Calculated properties

Calculations on Fe1 Mg3 O16 Rh8 in Cm with PBE+U yield a maximum atom-resolved spin moment of 3.700 μB.
Calculations on Al2 S1 Se1 in Pmn21 with PBE (remark: doubtful) yield an electron effective mass of 1.45 m0.
In experiments on unstrained NbC (Fm-3m), the bulk modulus is 320 GPa (298 K, isothermal). With SevenNet-l3i5 (machine-learned potential), we obtain for cubic niobium monocarbide (on the lattice of NbN) a bulk modulus B0 of 347 GPa.
With SevenNet-l3i5+D3(BJ) (machine-learned potential), we obtain for rocksalt strontium selenide a G_VRH of 22.64 GPa, a Hill-averaged Young's modulus of 58.43 GPa, an elastic tensor component C11 of 100.3 GPa, an elastic tensor component C12 of 19.57 GPa, an elastic tensor component C44 of 15.06 GPa and a Poisson's ratio (Hill) of 0.290.